Q: What does transition-state theory on rev-vdW-DF2//r²SCAN+rVV10 give for the reaction BH3(g) → BH2* + H* (dissociative adsorption; BH2 goes to the Si rest atom and H to the Si adatom) at an adatom and the nearest rest atom (bare Si and bare Si) on unpassivated Si(111)-2×2 surface with silicon adatoms (slab model with a 1.54 nm² lateral cell) (remark: r2SCAN+rVV10 missed its lab check on barriers)?
A: The log10(k/s⁻¹) from the adsorbed state at 400 °C is 7.5, the log10(k/s⁻¹) from the adsorbed state at 600 °C is 8.6, the log10(k/s⁻¹) from the adsorbed state at 800 °C is 9.3 and the log10(k/s⁻¹) from the adsorbed state at 1000 °C is 9.8.

Q: What does transition-state theory on ωB97M-V//r²SCAN+rVV10 with a CCSD(T) cluster correction give for the etch step (*O)2SiF2 + HF(g) + H2O(g) → (*O)SiF3 + *OH + H2O(g) (HF breaking the Si-O back bond, with H2O as the proton's relay; once the site has reacted with 1 HF) on amorphous SiO2 with 4.1 OH per nm² (at a site where one Si atom starts bonded to F at 1.57, F at 1.57, O at 1.61, O at 1.61 Å, 1.45 nm² cell) (remark: r2SCAN+rVV10 missed its lab check on barriers; one patch of a glass that a learned potential made; one site of one small amorphous model; the surface is metastable, as it has a lower form)?
A: The log10(k/s⁻¹) from the adsorbed state at 25 °C is -4.2, the log10(k/s⁻¹) from the adsorbed state at 250 °C is 2.4 and the log10(k/s⁻¹) from the adsorbed state at 600 °C is 6.0.

Task: estimate the transition-state theory on rev-vdW-DF2//r²SCAN+rVV10 result for the reaction SnH3* + H* → SnH2* + H2(g) (elimination from an adsorbed fragment; the group's H leaves with the other site's H) at the two atoms of one dimer (Ge-SnH3 and Ge-H) on otherwise hydrogen-terminated Si(001)-2×1 surface (simulation box cross-sectional area: 2.36 nm2) (remark: not checked against measurements).
Answer: log₁₀[k(400 °C)/s⁻¹] for the barrier-crossing step 3.3, log₁₀[k(600 °C)/s⁻¹] for the barrier-crossing step 5.8, log₁₀[k(800 °C)/s⁻¹] for the barrier-crossing step 7.3 and log₁₀[k(1000 °C)/s⁻¹] for the barrier-crossing step 8.4